* monoclinic Mg7In5(311) (C2/m): DFT (r2SCAN) surface energy 0.6 J/m2
* monoclinic CaCu2SiSeS3 (Cm): DFT (r2SCAN) cell volume per atom 20 Å3/atom